DFT results

r²SCAN+rVV10 gives a Si dangling bond (backed by two O and one Si) near the interface of SiO2 on Si0.75Ge0.25(110) strained to Si (1.4 Å into the amorphous SiO2 from interface 1, total charge 0, reaction: Si-H + HF → Si-F + H2) (remark: one path at one site in one model; not checked against measurements) a forward barrier of 1.45 eV.
r²SCAN+rVV10 predicts that single Au atom on freestanding 1H-MoS2 monolayer with two adjacent S vacancies in the top S layer (adsorption site on approach from below) has a Bader charge of Au of 0.11 e, a Hirshfeld moment of Au of 0.04 μB, a net spin moment of 1 μB and a shortest Au-S distance of 2.24 Å.
rev-vdW-DF2//r²SCAN+rVV10 gives the etch step (*Si)SiCl3 + *Si-Cl → *Si-*Si + SiCl4(g), where the two that stay were already bonded before the step (SiCl4 leaving, with a neighbour's Cl; once the site has reacted with 2 HCl) on Cl-terminated Si(111) with one Cl per top-layer Si atom (1.15 nm² slab cell) (remark: r2SCAN+rVV10 missed its lab check on desorption; includes the strain of a crowded layer) a reaction energy (to the separated products) of -0.05 eV.
rev-vdW-DF2 predicts that SiF* dissociation to F* and Si* on the Rh(111) surface (remark: not checked against measurements) has a reaction energy (each species adsorbed separately) of 1.77 eV.
ωB97M-V without VV10//ωB97X-D3(BJ) gives gaseous Sc(OMe)3 (name: trimethoxoscandium) a dipole moment of 0.01 D.
transition-state theory on optB88-vdW//r²SCAN+rVV10 predicts that tetrakis(dimethylamido)hafnium adsorbed on a full inhibitor layer of ethanol (bound by EtOH → C2H5O* + ½ H2; 6.7 per nm²), less one molecule per cell, on pristine W(110) (in-plane cell area 1.48 nm²) (remark: not checked against measurements; its electronic state is in doubt; the reference layer relaxed to a lower form; with estimated vibrations) has a log10 of the rate constant of molecular desorption in s⁻¹ (150 °C) of 10.4 and a log10 of the rate constant of molecular desorption in s⁻¹ (250 °C) of 12.1.
HSE06 ΔSCF on r²SCAN+rVV10 geometries gives a C atom (in CHO2; bonded to H and 2 O) of reacted HCOOH (split into CHO2 (on Al) and H (on O)) on amorphous Al2O3 with 7.2 OH per nm² (coverage 0.90 per nm²) (remark: not checked against measurements; one small patch, and a learned potential made the glass; the surface is metastable, as it has a lower form; other products may be lower; less sure, as electrons probably drifted into a level that the hole pulls down) a core-level C 1s binding-energy shift (relative to C bonded to H and 2 O in gaseous HCOOH) of -1.42 eV.
B2GP-PLYP-D3(BJ)//ωB97X-D3(BJ) predicts that the gas-phase dissociative ionization e⁻ + In(OH)3 → In(OH)2⁺ + OH + 2 e⁻ (remark: not checked against measurements) has a thermochemical threshold energy at 0 K of 11.20 eV.
r²SCAN predicts that a vacancy–tungsten defect pair (VZr–WHf) in ordered Hf0.5Zr0.5O2 (Pc) (polar orthorhombic phase, Hf and Zr in alternate (001) planes, charge -2, atom: O with 1 W at 1.83 Å, 1 Hf at 2.34 Å and 1 Zr at 2.39 Å, 1.8 Å from the defect) has a Bader charge of O (ground state) of -1.15 e and a change in the Bader charge of O (from the perfect crystal) of 0.17 e.
HSE06-D3(BJ)//r²SCAN+rVV10 predicts that an inhibitor layer of 3-hexyne (bound by hexyne + H* → C6H11*) on a-TiO2 slab with 4.1 surface OH per nm² (in-plane cell area 1.46 nm²) (remark: r2SCAN+rVV10 missed its lab check on layers' densities and losses; one patch of a glass that a learned potential made; sensitive to the site) has a saturation coverage (until sites run out or further molecules gain over 0.7 eV less than the first) of 2.7 molecules per nm².
r²SCAN-D4//ωB97X-D3(BJ) predicts that the gas-phase dissociative ionization e⁻ + GaH2(OtBu) → GaH2⁺ + OtBu + 2 e⁻ (remark: not checked against measurements) has a thermochemical threshold energy at 0 K of 11.04 eV.
ωB97M-V//ωB97X-D3(BJ) predicts that gaseous SiMe2Cl (name: chlorodimethylsilicon) (remark: not checked against measurements) has a vertical ionization energy of 7.71 eV, an adiabatic ionization energy of 6.57 eV, a vertical electron affinity of 0.80 eV and an anion vertical detachment energy of 2.23 eV.
r²SCAN predicts that a free-standing (100) slab, 0.71 nm thick, of cobalt disilicide (CoSi2) (Fm-3m) (5-atomic-layer slab, Si termination on both surfaces, ordered H overlayer adsorbed on the upper one at a coverage of 7.1 atoms/nm², 300 K, current ∥ [001]) (remark: not checked against measurements) has a ballistic conductance per width (Fermi level shifted by -0.2 eV) of 7.38 G₀/nm, a ballistic conductance per width (Fermi level shifted by -0.1 eV) of 6.73 G₀/nm, a ballistic conductance per width (Fermi level shifted by +0.1 eV) of 6.69 G₀/nm and a ballistic conductance per width (Fermi level shifted by +0.2 eV) of 6.86 G₀/nm.
transition-state theory on ωB97M-V//r²SCAN+rVV10 predicts that the reaction SiH4(g) + H* → SiH3* + H2(g) (exchange with a surface group; the molecule's H atom bonds to the surface group's H atom, and the rest of the molecule stays on the surface) at a surface P atom on H-covered In0.5Ga0.5P(001), 2×2 reconstructed (every dimer bearing a single H, lateral cell area of 1.28 nm²) (remark: not checked against measurements; one random arrangement of the alloy) has a log10 of the rate of crossing the barrier in s⁻¹ (from the gas at 1 Torr, per free site, 400 °C) of -10.5, a log10 of the rate of crossing the barrier in s⁻¹ (from the gas at 1 Torr, per free site, 550 °C) of -8.1, a log10 of the rate of crossing the barrier in s⁻¹ (from the gas at 1 Torr, per free site, 700 °C) of -6.4, a log10 of the rate constant of crossing the barrier in s⁻¹ (from the adsorbed state, 400 °C) of -4.0, a log10 of the rate constant of crossing the barrier in s⁻¹ (from the adsorbed state, 550 °C) of -1.3 and a log10 of the rate constant of crossing the barrier in s⁻¹ (from the adsorbed state, 700 °C) of 0.6.
r²SCAN+rVV10 in VASP gives COS on unpassivated RuAl(110) (coverage 1.00 × 10¹⁴ cm⁻², molecular state) (remark: this method missed its lab check; at best metastable, as a reacted form is lower in r2SCAN+rVV10) an adsorption energy (negative if bound) of -1.95 eV.
B3LYP-D4/C-PCM with no outer waters gives [WO3(H3SiO4)]- in aqueous media (tetrahedral, singlet, ligand bound by 1 O, protonated at O ×3; ligand, in any protonation state: silicate) a highest harmonic wavenumber of 3815 cm-1.
transition-state theory on rev-vdW-DF2//r²SCAN+rVV10 (no better than guessing on published processes) gives the initial uptake of tricarbonyl(cycloheptatriene)molybdenum after the inhibitor bis(dimethylamino)dimethylsilane (100 Pa; a full layer wherever it stays) on Mo(110) (clean) vs. a-SiO2 (4.1 OH nm⁻²) (gas-phase precursor at a pressure of 10 Pa) (remark: this method missed its lab check on sticking probabilities; first steps on ideal surfaces, not a film's selectivity; one patch of a glass that a learned potential made; the slab has a lower form; this approach missed its lab check on selectivity; uptake on Mo(110) is rough; uptake on SiO2 is rough) a log10 of the uptake rate on Mo(110) over that on SiO2 (150 °C) of 1.9 and a log10 of the uptake rate on Mo(110) over that on SiO2 (250 °C) of 1.1.
r²SCAN predicts that Ag at the Σ7 [-111] symmetric tilt boundary with a (321) boundary plane in bcc Mo (Γ = 1/0.93 atoms/nm²) (remark: only its sign was checked against measurements) has a Rice-Wang change in the work of separation per solute atom (negative if embrittling) (solute at its most stable site on either fracture surface) of -1.46 eV and a change in the work of separation per area (solute at its most stable site on either fracture surface) of -0.25 J/m².
GGA-PBEsol predicts that Ge-doped polar orthorhombic ZrO2 (Pca2₁) with Ge on 6.25% of cation sites (Zr30Ge2O64 SQS supercell, one configuration, matched to the polar phase's (111) plane at 0% biaxial strain, own lowest-energy orientation) (remark: not checked against measurements) has a shortest edge of the pseudocubic cell of 5.023 Å, a middle edge of the pseudocubic cell of 5.050 Å and a longest edge of the pseudocubic cell of 5.288 Å.
RPBE on rescaled rev-vdW-DF2 geometries gives S substituting for one Si atom 4.2 Å beneath the Ru/Si-terminated (110) surface of CsCl-type RuSi (remark: the same calculation in rev-vdW-DF2 missed its lab check on pure metals) a substitution energy (S taken from gaseous H2S minus H2, Si returned to solid Si) of 2.56 eV.
LAK on r²SCAN geometries predicts that an O atom (bonded to 2 Ga and 1 Zn; 1.90 Å from the defect) at interstitial H (charge -1; as a hydroxyl; nearest metals Ga at 2.3 Å, Ga at 2.4 Å, Ga at 2.7 Å, Zn at 2.7 Å and Zn at 2.7 Å) in am-InGaZnO4 (remark: such values missed their lab check; a learned potential made the glass; the structure isn't a minimum in HSE06; it may ionize in a larger cell; metals trap two of the electrons, and in HSE06 such forms are almost never as stable as charge +1; includes a lasting rearrangement of the glass; the sign means little, as η is near 1) has a quadrupole coupling C_Q of ¹⁷O of 4.74 MHz.
DD-RSH-CAM gives titanium replacing silicon (TiSi) in beta-trisilicon tetranitride (remark: this charge state isn't settled) a distance from the Ti atom to its nearest neighbour, N (charge -2) of 1.98 Å, a displacement of the Ti atom from the lattice site (charge -2) of 0.29 Å, a distance from the Ti atom to its nearest neighbour, N (charge -3) of 1.97 Å and a displacement of the Ti atom from the lattice site (charge -3) of 0.36 Å.
HSE06 on r²SCAN+rVV10 geometries predicts that Ti-doped antipolar orthorhombic Pbca ZrO2 with 6.25% of the cation sites occupied by Ti (Zr30Ti2O64 SQS supercell, one configuration, matched to the polar phase's (111) plane at -3% biaxial strain, own lowest-energy orientation) (remark: not checked against measurements) has an energy relative to the polar Pca21 film of -19.8 meV per formula unit.
PBEsol ΔSCF on HSE06 geometries predicts that an O atom (bonded to 1 Al at 1.75 Å, 1 Zn at 1.93 Å and 1 In at 2.05 Å; 0.2 Å into the amorphous InGaZnO4 from the interface) in a stack of amorphous Al2O3 on amorphous InGaZnO4 (remark: atoms' shifts narrowly missed their lab check; one small model of the interface) has a core-level O 1s binding-energy shift (relative to the mean line inside the amorphous InGaZnO4) of 0.72 eV, an initial-state part of the O 1s shift (relative to the mean line inside the amorphous InGaZnO4) of 0.05 eV and a final-state (screening) part of the O 1s shift (relative to the mean line inside the amorphous InGaZnO4) of 0.67 eV.
LAK on r²SCAN geometries predicts that a Zn atom (bonded to 4 O; 3.40 Å from the defect) at an O vacancy (charge +2; the missing O was bonded to 3 Ga; nearest metals Ga at 1.9 Å, Ga at 1.9 Å, Ga at 2.4 Å, Zn at 2.7 Å and Zn at 3.1 Å) in a-In–Ga–Zn–O with cation ratio In:Ga:Zn = 1:3:2 (remark: such values missed their lab check; a learned potential made the glass) has a quadrupole coupling C_Q of ⁶⁷Zn of -16.2 MHz.
ωB97M-V/SMD//B3LYP-D4 gives the second transition state in the aqueous cleavage of the Si-H bond of Si(OH)2F-H by F⁻ (3 further explicit waters, etchant at 1 mol/L, associative path; at this point: Si-H breaks) a Si-H Wiberg bond order (bond to the leaving group) of 0.15, an intrinsic atomic orbital charge on the central Si of 1.97 e and an intrinsic atomic orbital charge on the leaving H of -0.45 e.
CCSD(T)//ωB97X-D3(BJ) predicts that the gas-phase dissociation dmap → CH2NMe2 + MeCHO (parent molecule: 1-dimethylamino-2-propoxyl radical) (remark: not checked against measurements) has a bond dissociation energy at 0 K of -0.04 eV.
B3LYP-D4/C-PCM predicts that the second transition state in the aqueous cleavage of the Al-N bond of Al(OH)2(H2O)-NHAl(OH)2(H2O) (a cluster model of AlN) by NH2OH (by its O) (3 further explicit waters, etchant at 1 mol/L, a path on which the metal first binds the new group; at this point: Al-N breaks) has a Al-N distance (bond to the leaving group) of 2.909 Å and a magnitude of the imaginary frequency of 119 cm-1.
ωB97M-V//r²SCAN+rVV10 gives the reaction SiHCl(g) + H* → SiH2Cl* (insertion in a surface bond) at a surface Ge atom next to Si on hydrogen-passivated silicon (001) surface with 2×1 periodicity (in-plane supercell area 2.36 nm²) (remark: not checked against measurements; a lower path may exist) an activation barrier (from the adsorbed state) of 0.42 eV, a transition-state energy (relative to the separated reactants) of -0.35 eV and a reverse barrier of 2.09 eV.
ωB97M-V//ωB97X-D3(BJ) gives the gas-phase dissociation MeNO2⁻ → NO2⁻ + CH3 (parent molecule: nitromethane) (remark: not checked against measurements) a dissociation energy at 0 K of 0.55 eV.
ωB97M-V//r²SCAN+rVV10 gives the ligand transfer F* + AlCl(CH3)2 → Cl* + AlF(CH3)2, which hands Cl to a top Hf atom (originally bonded to 6 F) on HfF4(100) (1.52 nm² slab cell) (remark: not checked against measurements) an adsorption energy before reaction (negative if bound) of -1.82 eV, a reaction energy (from the separated reactants to the separated products) of 0.01 eV, a reaction energy (from the separated reactants to the adsorbed products, before desorption) of -1.80 eV and a desorption energy of the gaseous product of 1.81 eV.
r²SCAN predicts that phosphorus impurity at the (11-21)[1-100] symmetric tilt boundary in hexagonal close-packed ruthenium (solute replacing Ru at 3.2 Å from the GB plane, coverage of 1 atom per 0.84 nm²) (remark: this method missed its lab check) has a segregation energy from a substitutional site in bulk Ru (negative if bound) of -0.11 eV.